Simulation summary

| crystal | method | remark | work function change at 1/4 ML [eV] |
|---|---|---|---|
| oxygen chemisorbed on a one-atom-thick platinum overlayer on the (111) face of silver at +3.4 percent strain | BEEF-vdW (Quantum ESPRESSO, free layers: 2, layers: 4) | may be unconverged | -0.02 |